Simulation summary

| compound | symmetry | case | theory | remark | substitution energy [eV] |
|---|---|---|---|---|---|
| Zr4NbAu3 | P4/mmm | Cd substituting for Au (8-fold site), 1 in 12 | PET-MAD-S 1.6 (machine-learned potential) | - | 0.97 |
| cubic Au7 Pd1 | Fm-3m | Pt_Pd, 1 out of 4 | r2SCAN | - | 0.45 |
| tetragonal C1 Co1 La2 Pd1 | P4/mmm | Ag_Pd, 1 out of 6 | r2SCAN-L | doubtful: it includes the strain energy of another functional's geometry | 0.88 |
| hexagonal In2 Pt1 Y6 | P-62m | Al_In, 1 out of 6 | HSE06 | - | 0.47 |
| Zr6AuBi2 | P31m | Nb substituting for Zr (11-fold site), 1 in 18 | PBEsol | - | 1.19 |
| trigonal ordered Ba0.5Ca0.5ZnGa | P-3m1 | Cd_Ga, 1 out of 8 | BEEF-vdW | doubtful: it includes the strain energy of another functional's geometry | 0.42 |
| monoclinic Au3 Ba1 Si1 | P21/m | Sn_Si, 1 out of 6 | r2SCAN | - | 0.20 |
| rock-salt InP | Fm-3m | Te_P, 1 out of 27 | optB88-vdW | doubtful: it includes the strain energy of another functional's geometry | -0.41 |
| Cu2CdSnTe4 | I-42m | Ga substituting for Cd, 1 in 4 | LDA | doubtful: it includes the strain energy of another functional's geometry | 0.17 |
| Ti2Ir6B | P4/mmm | Fe substituting for Ir (13-fold site), 1 in 24 | HSE06 | doubtful: it includes the strain energy of another functional's geometry | 0.87 |
| Mo2RhCo5 | Amm2 | Ta substituting for Mo (site 1 of 2), 1 in 8 | PET-OMat-S (machine-learned potential) | - | -0.84 |
| D019 Ti3In | - | Cd_In, 1 out of 6 | HSE06 | - | 1.05 |
| orthorhombic Co2 Ge2 Y1 | Cmme | Zn_Co (5-fold site), 1 out of 12 | r2SCAN | - | 0.05 |
| orthorhombic B1 K1 Na2 O3 | Pmmn | Sr_Na, 1 out of 8 | LDA | doubtful: it includes the strain energy of another functional's geometry | 0.42 |
| stishovite (SiO2) | P42/mnm | Pt substituting for Si, 1 in 16 | HSE06 | - | 7.72 |
| trigonal Al1 As4 Ga5 Sb2 | P3m1 | Si_Sb (next to 4 Ga), 1 out of 8 | HSE06 | doubtful: it includes the strain energy of another functional's geometry | 0.74 |
| gurimite (Ba3V2O8) | - | Cr_V, 1 out of 4 | r2SCAN | - | 3.11 |
| AgZnPS4 | I-4 | As substituting for P, 1 in 5 | PBEsol | - | 1.04 |
| monoclinic Ta1 Te4 | C2/c | Al_Ta, 1 out of 6 | PET-OMat-S (machine-learned potential) | - | 1.41 |
| rhombohedral Ca1 In4 Mn1 Se8 | R3m | Si_In (6-fold site), 1 out of 8 | r2SCAN | - | 1.69 |
| chalcopyrite ZnSnAs2 | I-42d | Pb_Sn, 1 out of 8 | SG4 | - | 0.75 |
| orthorhombic Al2 Au7 Mg1 | Fmmm | Zn_Au (11-fold site), 1 out of 21 | PBEsol | - | 0.35 |
| 1T'-TaTe2 | C2/m | Ti_Ta (site 1 of 2), 1 out of 9 | rVV10 | - | -0.82 |
| orthorhombic ordered Ga0.75Al0.25Sb | C2221 | Ge_Sb (next to 4 Ga), 1 out of 16 | r2SCAN+SOC | doubtful: it includes the strain energy of another functional's geometry | 0.56 |